rev-vdW-DF2 predicts that the reaction Co(iPr-dad)2* → Co(iPr-dad)* + iPr-dad* on Si-terminated CoSi2(111) precovered with 6.1 H per nm² (1.49 nm² cell, iPr-dad: 1,4-diisopropyl-1,4-diazabutadiene) (remark: this method missed its lab check on clean surfaces' barriers; a structure isn't fully relaxed) has an activation barrier from the adsorbed reactant of 1.17 eV and an energy of the transition state less that on the clean surface, both relative to the gas of 0.72 eV.
rev-vdW-DF2 predicts that the reaction Si(CH3)2(OC(CH3)(CHC(CH3)(O)))* → acac* + Si(CH3)2* on Pt(111) (acac: acetylacetonate) (remark: this method missed its lab check) has an activation barrier from the adsorbed reactant of 0.72 eV.
RPBE//rev-vdW-DF2 gives the reaction SiCl2I* → SiClI* + Cl* on Si-terminated C49-TiSi2(021) (axes a < c < b) (remark: the surface itself rearranges; a bond is so stretched that an adsorbate may be little more than its pieces; further bonds break past the saddle) an activation barrier from the adsorbed reactant of 0.07 eV.
rev-vdW-DF2 gives the reaction Ru(C6H6)(tmm)* → Ru(C6H6)* + tmm* on Ru(0001) precovered with 10.1 O per nm² (1.59 nm² cell, tmm: trimethylenemethane) (remark: this method missed its lab check on clean surfaces' barriers; the path may rise further; only an estimate, as no saddle converged) an activation barrier from the adsorbed reactant of 0.62 eV and an energy of the transition state relative to the gas-phase reactant of -0.44 eV.
RPBE//rev-vdW-DF2 gives the reaction Ir(CO)* → Ir* + CO* on Si-terminated IrSi(011) (axes b < a < c) precovered with 15.3 Si per nm² (1.57 nm² cell) (remark: the surface itself rearranges; the layer rearranges into a lower form than its reference; an adsorbed state may be short-lived; the barrier may be far too high, as the path may not begin at the reactant's lowest pose; the layer is metastable; only an estimate, as no saddle converged; the top lies below the separated reactants or products) an activation barrier from the adsorbed reactant of 0.44 eV.
optB88-vdW//rev-vdW-DF2 gives the CH3CH2CH3* → CH3CH2CH2* + H* step on the (001) face of Al/Cu-terminated η2-CuAl, indexed with b < c < a (remark: the same calculation in rev-vdW-DF2 missed its lab check) an activation barrier from the adsorbed reactant of 1.42 eV and an energy of the transition state relative to the gas-phase reactant of 1.04 eV.
r²SCAN+rVV10//rev-vdW-DF2 gives the surface reaction CH3CH2I_ads → CH3CHI_ads + H_ads on Mo(110) with 10.7 × 10¹⁴ cm⁻² of preadsorbed F (1.12 nm² cell) (remark: the same calculation in rev-vdW-DF2 missed its lab check on clean surfaces' barriers; the layer has a lower arrangement that the search missed; the layer rearranges into a higher form than its reference, and a lower one may exist) an activation barrier from the adsorbed reactant of 1.22 eV.
RPBE//rev-vdW-DF2 predicts that the surface reaction Ir(CH2CHCH2)3_ads → Ir(CH2CHCH2)2(CH2CHCH)_ads + H_ads on Ir(211) with 7.7 × 10¹⁴ cm⁻² of preadsorbed O (1.82 nm² cell) has an activation barrier from the adsorbed reactant of 2.31 eV and an energy of the transition state relative to the gas-phase reactant of 2.21 eV.
r²SCAN+rVV10//rev-vdW-DF2 gives the surface reaction Hf(CH3O)(CH3)* → Hf(CH3)* + CH3O* on the Si termination of HfSi(210) indexed with b < c < a (remark: the same calculation in rev-vdW-DF2 missed its lab check) an activation barrier from the adsorbed reactant of 1.75 eV.
RPBE//rev-vdW-DF2 gives the CH3CH(CH2)CH3 ligand dissociation Al(CH3CH(CH2)CH3)3* → Al(CH3CH(CH2)CH3)2* + CH3CH(CH2)CH3* on the Al/Ni-terminated (110) surface of NiAl at a CH2CHCH2 precoverage of 1.8 nm⁻² (1.64 nm² cell) (remark: the barrier may be too high, as the path starts above the reactants' lowest state; the saddle has no imaginary mode on a rigid slab; the layer rearranges into a higher form than its reference, and a lower one may exist; the reactant is unbound in this method, so this means little) an activation barrier from the adsorbed reactant of 0.67 eV.
optB88-vdW//rev-vdW-DF2 gives the reaction RuCl(CO)2* → Ru(CO)2* + Cl* on Al/Ru-terminated RuAl(110) (remark: the same calculation in rev-vdW-DF2 missed its lab check) an activation barrier from the adsorbed reactant of 0.37 eV.
r²SCAN+rVV10//rev-vdW-DF2 gives the reaction AlClF* → AlCl* + F* on Al-terminated Ni2Al3(10-11) (remark: the same calculation in rev-vdW-DF2 missed its lab check) an activation barrier from the adsorbed reactant of 0.33 eV.
optB88-vdW//rev-vdW-DF2 gives the reaction NiCp(NO)* → Ni(Cp)* + NO* on Ni-terminated δ-Ni2Si(100) (axes b < a < c) (remark: the same calculation in rev-vdW-DF2 missed its lab check; an adsorbate's ring lies on the surface, and has nearly left its metal) an activation barrier from the adsorbed reactant of 0.60 eV.
optB88-vdW//rev-vdW-DF2 predicts that the reaction Ti(CH3)Cl3* → Ti(CH2)Cl3* + H* on Al-terminated Al3Ti(110) (remark: the same calculation in rev-vdW-DF2 missed its lab check) has an activation barrier from the adsorbed reactant of 1.31 eV and an energy of the transition state relative to the gas-phase reactant of -0.94 eV.
rev-vdW-DF2 predicts that the surface step SiCl3OH* → SiCl3* + OH* on molybdenum/silicon-terminated tetragonal MoSi2(110) (remark: this method missed its lab check) has an activation barrier from the adsorbed reactant of 0.97 eV and an energy of the transition state relative to the gas-phase reactant of -0.77 eV.
optB88-vdW//rev-vdW-DF2 predicts that the reaction Rh(cod)(Cp)* → Rh(Cp)* + cod* on Rh(111) precovered with 10.2 H per nm² (1.57 nm² cell, cod: 1,5-cyclooctadiene) (remark: the same calculation in rev-vdW-DF2 missed its lab check on clean surfaces' barriers; DFT didn't follow the whole path) has an activation barrier from the adsorbed reactant of 1.49 eV.
optB88-vdW//rev-vdW-DF2 predicts that the surface reaction SiIN(CH3)2_ads → N(CH3)2_ads + SiI_ads on Mo5Si3(110), Si termination (remark: the same calculation in rev-vdW-DF2 missed its lab check) has an activation barrier from the adsorbed reactant of 0.93 eV.
r²SCAN+rVV10//rev-vdW-DF2 predicts that the reaction Ni(CH3CH(CH3)NCHCHNC(CH3)CH3)(iPr-dad)* → Ni(iPr-dad)* + CH3CH(CH3)NCHCHNC(CH3)CH3* on Ni/Si-terminated NiSi(010) (axes b < a < c) (iPr-dad: 1,4-diisopropyl-1,4-diazabutadiene) (remark: the same calculation in rev-vdW-DF2 missed its lab check) has an activation barrier from the adsorbed reactant of 0.37 eV.
rev-vdW-DF2 predicts that the surface reaction SiH2I2(ads) → SiH2I(ads) + I(ads) on Co/Si-terminated CoSi(100) initially covered with 8.5 Cl adatoms per nm² (1.17 nm² cell) (remark: this method missed its lab check on clean surfaces' barriers; the surface itself rearranges; it may split as it lands; the saddle has no imaginary mode on a rigid slab; the layer rearranges into a higher form than its reference, and a lower one may exist; the barrier may be too low, as DFT didn't follow the whole path) has an activation barrier from the adsorbed reactant of 2.29 eV.
r²SCAN+rVV10//rev-vdW-DF2 gives the decomposition of RhCl(CO)2* to RhCl(CO)* + CO* on C2H5-covered Al/Rh-terminated RhAl(110) at 4.0 C2H5/nm² (1.01 nm² cell) (remark: the same calculation in rev-vdW-DF2 missed its lab check on clean surfaces' barriers) an activation barrier from the adsorbed reactant of 0.24 eV, an energy of the transition state relative to the gas-phase reactant of -3.28 eV and an energy of the transition state less that on the clean surface, both relative to the gas of 0.21 eV.
optB88-vdW//rev-vdW-DF2 predicts that the reaction Pt(MeCp)(CH2)(CH3)2* → Pt(MeCp)(CH3)2* + CH2* on Si-terminated PtSi(011) (axes b < a < c) (remark: the same calculation in rev-vdW-DF2 missed its lab check) has an activation barrier from the adsorbed reactant of 0.60 eV.
RPBE//rev-vdW-DF2 gives O loss from WO2Cl2* to give WOCl2* and O* on the Si-terminated (112) facet of tetragonal-phase WSi2 already carrying 7.2 H adatoms per nm² (1.24 nm² cell) (remark: the layer rearranges into a higher form than its reference, and a lower one may exist) an activation barrier from the adsorbed reactant of 0.97 eV.
r²SCAN+rVV10//rev-vdW-DF2 gives the elementary step Al(C2H5)I* → Al(C2H5)* + I* on the Al/Cu-terminated θ-CuAl2(101) surface (remark: the same calculation in rev-vdW-DF2 missed its lab check) an activation barrier from the adsorbed reactant of 0.20 eV.
RPBE//rev-vdW-DF2 predicts that the reaction Sc(Me-amd)3* → Sc(Me-amd)2* + Me-amd* on Al/Sc-terminated Al3Sc(111) precovered with 3.4 C2H5 per nm² (2.03 nm² cell, Me-amd: N,N'-dimethylacetamidinate) (remark: the saddle has no imaginary mode on a rigid slab; the reactant is unbound in this method, so this means little) has an activation barrier from the adsorbed reactant of 0.59 eV.